Simulation summary

Compound  Case  Functional  Remark  Result
low-density a-InGaZnO4 model with ρ = 5.53 g·cm⁻³  O atom (bonded to 1 Ga and 3 Zn; 3.15 Å from the defect) at an O vacancy (charge 0; the missing O was bonded to 1 In, 1 Ga and 1 Zn; nearest metals Zn at 2.2 Å, In at 2.2 Å, Ga at 2.6 Å, Zn at 3.2 Å and Zn at 3.3 Å)  HSE06 on r2SCAN geometries  such values missed their lab check; a learned potential made the glass; it may ionize in a larger cell  quadrupole coupling C_Q of ¹⁷O -2.77 MHz
gaseous N2F2  name: difluorodiazene  ωB97M-V//ωB97X-D3(BJ)  not checked against measurements  adiabatic electron affinity (the anion is in loosely held pieces) 3.02 eV; anion vertical detachment energy (the anion is in loosely held pieces) 4.21 eV
amorphous In-Ga-O with In:Ga = 1:1  13 O atoms (those within 4 Å of the defect) at interstitial H (charge -1; as H on metal; nearest metals Ga at 1.8 Å, In at 2.0 Å, In at 2.7 Å, In at 3.1 Å and In at 3.4 Å)  r2SCAN  not checked against measurements; a learned potential made the glass; usually not the lowest form at this charge; includes a lasting rearrangement of the glass; without the cell's charged background, about 0.2 eV higher per unit of positive charge  mean initial-state O 1s binding-energy shift (relative to the same atoms without the defect) 0.02 eV
amorphous In-Ga-Zn-O (In:Ga:Zn = 1:4:1)  Zn atom (bonded to 4 O; 3.34 Å from the defect) at an O vacancy (charge 0; the missing O was bonded to 3 Ga; nearest metals Ga at 1.6 Å, Ga at 1.7 Å, Ga at 2.4 Å, Ga at 2.8 Å and Ga at 3.2 Å)  r2SCAN  not checked against measurements; a learned potential made the glass; with the core hole its sign may differ  initial-state Zn 1s binding-energy shift (relative to its element's mean in the defect-free film) 0.24 eV; initial-state Zn 1s binding-energy shift (relative to the same atom without the defect) 0.02 eV